Simulation summary

Task: estimate the DD-r²SCAN result for the complex formed by tin substituting for silicon and germanium substituting for silicon in α-quartz silicon dioxide (P3<sub>2</sub>21) (total spin moment of 1 μB in the -1 charge state and 0 μB in the -2 charge state) (remark: the same atoms are lower as another defect; such values missed their lab check).
Answer: photon energy of vertical emission on electron capture at charge -1, if radiative 0.61 eV, vertical absorption energy for exciting an electron from the defect at charge -2 to the conduction band 3.79 eV, E<sub>em</sub> for hole capture at q = -2 (vertical, if radiative) 6.79 eV and vertical excitation energy from the VBM to the defect level, initial charge state -1 9.97 eV

Task: estimate the HISS result for nitrogen substituting for oxygen in m-zirconium oxide (O site surrounded by 4 Zr atoms averaging 2.21 Å away, m<sub>tot</sub>(q = 0) = 1 μB, m<sub>tot</sub>(q = -1) = 0 μB, q = 0 not in its ground-state configuration) (remark: one charge is never the lowest (negative U); such values missed their lab check).
Answer: photon energy of vertical emission on electron capture at charge 0, if radiative 2.69 eV and vertical absorption energy for exciting an electron from the defect at charge -1 to the conduction band 5.30 eV

Task: estimate the r²SCAN result for Cr on Ti's site in rutile TiO2 (P42/mnm) (net spin 0 μB at charge +2 and 1 μB at charge +1) (remark: a lower electronic state was found; depends on the cell's size; such energies were too low in their lab check).
Answer: photon energy of vertical emission on electron capture at charge +2, if radiative 0.99 eV

Q: What does r²SCAN give for the complex formed by lanthanum substituting for hafnium and carbon substituting for oxygen in monoclinic hafnium dioxide (O site in a shell of 4 Hf, mean radius 2.20 Å, charge states 0 and -1 with net moments of 1 μB and 0 μB respectively) (remark: such energies were too low in their lab check)?
A: The photon energy of vertical emission on electron capture at charge 0, if radiative is 1.03 eV and the vertical absorption energy for exciting an electron from the defect at charge -1 to the conduction band is 3.17 eV.

Task: estimate the HISS result for the complex formed by a vacancy on the gallium sublattice and calcium substituting for gallium in β-gallia (C2/m) (on Ga bonded to 4 O at 1.84 Å on average and Ga bonded to 6 O at 2.00 Å on average, magnetization 2 μB per cell at charge 0 and 1 μB per cell at charge -1) (remark: the same atoms are lower as another defect; the host also self-traps holes; such values missed their lab check).
Answer: E<sub>em</sub> for hole capture at q = -1 (vertical, if radiative) 0.99 eV and vertical excitation energy from the VBM to the defect level, initial charge state 0 3.81 eV

Q: What does DD-r²SCAN give for an interstitial ruthenium atom in 4H-silicon carbide (P6<sub>3</sub>mc) (total spin moment of 1 μB in the -1 charge state and 0 μB in the -2 charge state) (remark: such values missed their lab check)?
A: The photon energy of vertical emission on electron capture at charge -1, if radiative is 0.28 eV, the vertical absorption energy for exciting an electron from the defect at charge -2 to the conduction band is 1.40 eV, the E<sub>em</sub> for hole capture at q = -2 (vertical, if radiative) is 2.10 eV and the vertical excitation energy from the VBM to the defect level, initial charge state -1 is 3.23 eV.

Task: estimate the r²SCAN result for As on Si's site next to interstitial N in diamond cubic Si (Fd-3m) (net spin 1 μB at charge +1 and 0 μB at charge 0) (remark: one charge is never the lowest (negative U); one charge would lose its carrier to a band; such energies were too low in their lab check).
Answer: photon energy of vertical emission on electron capture at charge +1, if radiative 0.50 eV and vertical excitation energy from the VBM to the defect level, initial charge state +1 0.28 eV

Q: What does HSE06 give for interstitial fluorine in α-calcium fluoride (total spin moment of 1 μB in the 0 charge state and 0 μB in the -1 charge state) (remark: such energies were too low in their lab check)?
A: The photon energy of vertical emission on electron capture at charge 0, if radiative is 4.70 eV and the vertical excitation energy from the VBM to the defect level, initial charge state 0 is 4.74 eV.